Calculations on LuLiSSe (C2/m) with PET-OMat-S+D3(BJ) (machine-learned potential) yield a volume of 22 Å³/atom. Calculations on CrCo (P4/mmm) with r2SCAN yield a volume of 11 Å³/atom. With MACE-MPA-0 (machine-learned potential), we obtain for Y4Ir3Au (P4/mmm) (+3% [100] uniaxial strain) a volume of 21 Å³/atom. With PBEsol, we obtain for PdNi2InSb (P3m1) a volume of 16 Å³/atom.